Simulation summary

With HSE06, we obtain for the (100) Nb2HfB4 surface [#71] (slab thickness = 7.9 Å) a calculated band gap of 0.0 eV.
With LDA, we obtain for Sc4TeS [#74] a calculated band gap of 0.0 eV.
Calculations on the (100) AlCu2Ag surface [#59] (slab thickness = 12.9 Å) with HSE06 yield a calculated band gap of 0.0 eV.
With HISS+SOC, we obtain for the (11-20) HgCd2O3 surface [#166] (slab thickness = 6.8 Å) a calculated band gap of 2.6 eV.
With HSE06, we obtain for a thin film exposing the (100) face of Ba2As (thickness ≈ 10 Å, Ca substituted for the outermost Ba) a calculated band gap of 0.0 eV.
With r2SCAN, we obtain for the (110) surface of Mg5Rh4Pt [P4/mmm] (6.6 Å film) a calculated band gap of 0.0 eV.
Calculations on a thin film exposing the (001) face of Hf4MgN5 (~9 Å thick ({100} of the parent cubic lattice), outermost Mg replaced by Zn) with HSE06 yield a calculated band gap of 0.0 eV.
With HSEsol, we obtain for the (110) ZnHf4Mg surface [#123] (slab thickness = 8.9 Å) a calculated band gap of 0.0 eV.
Calculations on a two-dimensional crystal of Ti2ZrHfS8 [#12] (layer count 2) with HSE06+D3 yield a calculated band gap of 1.2 eV.
With HSE06, we obtain for InIr2O6 [#162] a calculated band gap of 0.0 eV.
Calculations on Ni3Zr5 [#115] with HSE06 yield a calculated band gap of 0.0 eV.
Calculations on a thin film exposing the (100) face of Al2AuPtLa (roughly 9 angstroms thick, using the ordered phase's crystallographic axes, outermost aluminum atoms replaced by magnesium) with PBEsol yield a calculated band gap of 0.0 eV.
Calculations on CdAl4SbAs3Se [Pm] with HSE06 yield a calculated band gap of 1.6 eV.
Calculations on Cu3Ge [#194] with HSE12s yield a calculated band gap of 0.0 eV.
With HSE06, we obtain for ZnAu2PtSc4 [#166] a calculated band gap of 0.0 eV.
Calculations on MgCuS2 [P3m1] with MGGAC yield a calculated band gap of 0.0 eV.